DFT results

| Formula | Symmetry | Case | Method | Remark | Result |
|---|---|---|---|---|---|
| L12 PdAu3 (111) | Pm-3m | 7.1 Å thick film | PBE | - | mean distance to the nearest neighbour 2.874 Å; distance between the film's outermost nuclei 4.764 Å; shortest distance between two atoms 2.856 Å |
| Ti2N2ClBr | Pmm2 | two-dimensional structure, 3-layer-thick film | PBE+D3(BJ) | - | mean distance to the nearest neighbour 2.174 Å; height between the outermost atoms 21.39 Å; mean spacing of the layers 8.024 Å |
| rocksalt scandium monocarbide (001) | Fm-3m | 4.6 Å thick film | r2SCAN | - | mean distance to the nearest neighbour 2.305 Å; distance between the film's outermost nuclei 2.325 Å; shortest distance between two atoms 2.305 Å |
| InAlO3 | C2/m | (100) surface, 18.9 Å film | PBEsol | - | mean distance to the nearest neighbour 1.847 Å; distance between the film's outermost nuclei 16.76 Å; shortest distance between two atoms 1.752 Å |
| Bh CoPt | P-6m2 | (11-20) surface, 9.4 Å film | PBEsol | - | mean distance to the nearest neighbour 2.480 Å; distance between the film's outermost nuclei 7.985 Å; shortest distance between two atoms 2.364 Å |
| MoCr2Si6 (001) | C222 | 6.4 Å thick film | PBE | doubtful | mean distance to the nearest neighbour 2.476 Å; distance between the film's outermost nuclei 4.485 Å; shortest distance between two atoms 2.374 Å |
| CaF2-type cobalt disilicide (110) | - | 7.5 Å thick film | PBEsol | - | mean distance to the nearest neighbour 2.285 Å; distance between the film's outermost nuclei 5.689 Å; shortest distance between two atoms 2.281 Å |
| tetragonal zirconium oxide (100) | - | 5.4 Å thick film | PBEsol | - | mean distance to the nearest neighbour 2.056 Å; distance between the film's outermost nuclei 3.810 Å; shortest distance between two atoms 2.031 Å |
| TiMoP2 (010) | Imm2 | 8.2 Å thick film | r2SCAN | - | mean distance to the nearest neighbour 2.411 Å; distance between the film's outermost nuclei 6.712 Å; shortest distance between two atoms 2.341 Å |
| γ-nickel (001) | - | 3.5 Å thick film | PBEsol | - | mean distance to the nearest neighbour 2.366 Å; distance between the film's outermost nuclei 1.613 Å; shortest distance between two atoms 2.366 Å |
| NiCu4 (100) | C2/m | 7.1 Å thick film | LDA | - | mean distance to the nearest neighbour 2.416 Å; distance between the film's outermost nuclei 6.222 Å; shortest distance between two atoms 2.392 Å |
| thorium oxide sulfide (100) | P4/nmm | 5.9 Å thick film | r2SCAN | - | mean distance to the nearest neighbour 2.474 Å; distance between the film's outermost nuclei 5.193 Å; shortest distance between two atoms 2.191 Å |
| SnO2 | Pbca | (010) surface, 4.8 Å film | PBEsol | - | mean distance to the nearest neighbour 1.978 Å; distance between the film's outermost nuclei 4.216 Å; shortest distance between two atoms 1.965 Å |
| HfZrPt2Se8 | - | two-dimensional structure | PBE | - | mean distance to the nearest neighbour 2.573 Å; height between the outermost atoms 3.331 Å; lattice constant a 6.489 Å; lattice constant b 7.224 Å; mean distance from Zr to its 6 nearest neighbours 2.694 Å; mean distance from Hf to its 6 nearest neighbours 2.677 Å |
| Sn2GeZnO4 | Pm | sheet, 1 layer | r2SCAN+rVV10 | - | mean distance to the nearest neighbour 2.001 Å; height between the outermost atoms 2.367 Å; lattice constant a 4.067 Å; lattice constant b 6.825 Å |
| AlBN2 (010) | Pmc21 | 10.1 Å thick film | r2SCAN | - | mean distance to the nearest neighbour 1.656 Å; distance between the film's outermost nuclei 8.132 Å; shortest distance between two atoms 1.558 Å |
| monoclinic hafnium dioxide (001) | - | 7.9 Å thick film | PBE | - | mean distance to the nearest neighbour 2.001 Å; distance between the film's outermost nuclei 7.276 Å; shortest distance between two atoms 1.980 Å |
| β1-NiZn | P4/mmm | (110) surface, 3.8 Å film | r2SCAN | - | mean distance to the nearest neighbour 2.429 Å; distance between the film's outermost nuclei 2.265 Å; shortest distance between two atoms 2.406 Å |
| Heusler MnRh2Ge (110) | Fm-3m | 6.4 Å thick film | PBEsol | - | mean distance to the nearest neighbour 2.531 Å; distance between the film's outermost nuclei 4.486 Å; shortest distance between two atoms 2.453 Å |
| Ti2Pt2GeSi (11-20) | R3m | 8.3 Å thick film | PBEsol | - | mean distance to the nearest neighbour 2.475 Å; distance between the film's outermost nuclei 6.404 Å; shortest distance between two atoms 2.402 Å |
| ferroelectric lithium metatantalate (11-20) | - | 7.7 Å thick film | PBEsol | - | mean distance to the nearest neighbour 1.905 Å; distance between the film's outermost nuclei 7.612 Å; shortest distance between two atoms 1.794 Å |
| BeCdSn2P4 (100) | I-4 | 8.5 Å thick film | r2SCAN | - | mean distance to the nearest neighbour 2.335 Å; distance between the film's outermost nuclei 8.354 Å; shortest distance between two atoms 2.185 Å |
| L12 Ag3Mg (111) | Pm-3m | 9.6 Å thick film | PBE | - | mean distance to the nearest neighbour 2.908 Å; distance between the film's outermost nuclei 7.253 Å; shortest distance between two atoms 2.891 Å |
| MnFe2 | Fmmm | (001) surface, 6.0 Å film | PBE | - | mean distance to the nearest neighbour 2.407 Å; distance between the film's outermost nuclei 3.920 Å; shortest distance between two atoms 2.407 Å |